First-principles data

HSE06-D3(BJ)//r2SCAN+rVV10 run on Si(100)-(2×1), with one H on each dimer atom, etch step (*Si)2(*SiH)SiF + HF(g) + H2O(g) → (*Si)(*SiH)SiF2 + *SiH + H2O(g) (HF breaking the Si-Si back bond, with H2O as the proton's relay; doped with P; P in place of a subsurface Si, two bonds from the site), 1.18 nm² cell (remark: not checked against measurements; a state is metallic, and so sensitive to the k-mesh; its electronic state is in doubt) finished: E(slab with both reactants co-adsorbed) − E(slab) − ΣE(isolated molecules) = -0.83 eV, ΔE on going from isolated reactants to isolated products at the preferred site among those tested = -0.65 eV
RPBE//rev-vdW-DF2 run on the reaction Ru(cymene)(chd)* → Ru(cymene)* + chd* on Ru(10-15) precovered with 11.8 H per nm², 1.69 nm² cell, chd: 1,3-cyclohexadiene, cymene: p-cymene (remark: an adsorbate's ring lies on the surface, and has nearly left its metal; an adsorbed state may be short-lived; it may split as it lands; the barrier may be far too high, as the path may not begin at the reactant's lowest pose; the reactant is unbound in this method, so this means little) finished: activation energy from the adsorbed reactant = 0.18 eV
rev-vdW-DF2 with HSE06 band edges run on Mg3CdTe4 (P-43m), point defect As_Te, ordered alloy, elemental reference states for all atomic chemical potentials (remark: not checked against measurements) finished: ΔH_f (E_F = E_VBM + E_g/2) = 1.24 eV, favoured charge state with the Fermi energy at the middle of the band gap = -1 e
DD-PBE0 on HSE06 geometries run on zinc-blende GaAs (F-43m), As_Ga–V_Ga, charge -2, spin 1/2, about Cs symmetry, nucleus: As with 4 As at 2.50 to 2.58 Å, part of the defect, 2.58 Å from the atom with the most spin (remark: the isotropic part lacks core polarization) finished: A_iso(⁷⁵As) = 2253 MHz, ⁷⁵As anisotropic hyperfine constant b (A∥ = a + 2b) = 13.9 MHz